Simulation summary

[RPBE] diffusion of the Al self-interstitial along the coincidence interface of Al3Sc(111) with O-terminated α-quartz SiO2(0001), matched at 3:4 surface cells, rotated by 30°, SiO2 strained by 1.7% and 1.7% (remark: the same calculation in r2SCAN missed its lab check; an idealized interface; a lower structure may exist): E_m along [10-1] = 1.25 eV, E_m along [-12-1] = 1.25 eV, lowest activation energy for migration along the boundary minus that in the bulk = 1.20 eV, migration barrier in the easiest direction minus the bulk's, plus the segregation energy = -1.31 eV
[r²SCAN] NbC [Fm-3m], W migration by the interstitial mechanism (remark: not checked against measurements): migration energy for three-dimensional diffusion = 0.39 eV, dissolution energy of W at the rate-limiting saddle point (reference: bulk tungsten) = 10.54 eV
[GGA-PBEsol] Al surface vacancy on CuAl(11-1) (C2/m, Al-terminated), top atoms shifted to the lowest form found in the cut's own cell, cell with β = 125° (remark: the same calculation in r2SCAN missed its lab check on pure metals' adatoms; its lowest form is Al vacancy plus Al on Cu's site plus Cu on Al's site; another, rearranged cut of this plane is lower; this form of the face wouldn't be stable in equilibrium; the path runs obliquely to this direction): migration barrier parallel to [1-10] = 1.62 eV, activation energy for diffusion along [1-10] (formation + migration), stoichiometric crystal at 300 °C = 1.97 eV, relative saddle energy (path ∥ [1-10], unreconstructed defect taken as zero) = 1.57 eV, migration barrier across [1-10] = 1.62 eV, total activation energy of diffusion (E_form + E_mig), direction perpendicular to [1-10], stoichiometric crystal at 300 °C = 1.97 eV, transition state energy E_TS across [1-10] with the unreconstructed defect as the energy zero = 1.57 eV
[GGA-PBEsol] surface Ca vacancy on Ca-terminated Al2Ca(111) (C15 structure), top atoms shifted to the lowest form found in the cut's own cell (remark: the same calculation in r2SCAN missed its lab check on pure metals' adatoms; this form of the face wouldn't be stable in equilibrium): migration energy E_m = 0.52 eV, ΔE_f + ΔE_m for diffusive transport, stoichiometric crystal at 300 °C = 0.81 eV
[RPBE on r2SCAN geometries] NiAl [Pm-3m, #221], vacancy-mediated migration of zinc, on Ni's site, paired with a vacancy of Ni (remark: not checked against measurements; an upper bound; activation energies built on it missed their lab check): migration energy for three-dimensional diffusion = 2.47 eV, energy of the highest solute–vacancy exchange transition state above the lowest-energy solute–vacancy pair = 1.20 eV
[r²SCAN] diffusion of the Ge interstitial or interstitialcy in bulk diamond-cubic Si, charge 0 (remark: not checked against measurements): energy barrier for migration = 0.46 eV
[r²SCAN] diffusion of the pair of substitutional Al and a vacancy on Ti sites along the Σ13 (510)[001] symmetric tilt grain boundary in rock-salt TiN (remark: not checked against measurements): E_m along [001] = 3.43 eV, E_m along [1-50] = 3.73 eV, lowest activation energy for migration along the boundary minus that in the bulk = -0.39 eV, migration barrier in the easiest direction minus the bulk's, plus the segregation energy = -0.98 eV
[r²SCAN] Al vacancy on Al-terminated L12 Al3Sc(210), ideal cut, lowest-energy termination (remark: this method missed its lab check on pure metals' adatoms; its lowest form is 2 × Al vacancy plus Al adatom; a lower path may exist; a lower form of the defect may exist; uses lower magnetic states in which it wasn't relaxed; this ideal face wouldn't be stable in equilibrium): migration barrier across [001] = 1.49 eV, transition state energy E_TS across [001] with the unreconstructed defect as the energy zero = 1.48 eV